Formula; Space group; System; Theory; E_vac − E_VBM [eV]
NiO2; P63mc; sheet, 2 layers; HSEsol; 9.7
monoclinic Ga₃InN₃As(010); Cm; 8.7 Å thick film; HISS; 5.6
monoclinic CoTeI; C2/m; freestanding sheet, 2 layers thick; rVV10; 4.9
trigonal ZrLi₂F₆(101̄1); -; 12.6 Å thick film; HSE06; 11.4